First-principles data

W2N (I41/amd, #141), freestanding 0.48-nm-diameter nanowire oriented along the [110] direction, 9 atoms per repeat, as W6N3 / r²SCAN (remark: partly reconstructed from the ideal cut; magnetic here, unlike the bulk, perhaps spuriously; functionals differ widely on its moments; another spin state competes) / density of states at the Fermi level 0.301 states/(eV atom)
TiSi2 (Fddd), randomly placed Zr atoms on Ti sites, 24.8 per 100 lattice sites, or 74% of the Ti sites / PBEsol / density of states at the Fermi level 0.36 states/(eV atom)
AlNb3 (Pm-3n, #223), freestanding 0.45-nm-diameter nanowire oriented along the [111] direction, 8 atoms per repeat, as Al2Nb6 / RPBE on rescaled r²SCAN geometries (remark: partly reconstructed from the ideal cut; functionals differ widely on its moments) / density of states at the Fermi level 0.556 states/(eV atom)
PdSi (Pnma, #62), suspended (010)-oriented film, 1.38 nm in thickness,, 8 atomic layers / PBEsol + non-self-consistent spin-orbit coupling on rescaled r²SCAN geometries / density of states at the Fermi level 0.316 states/(eV atom)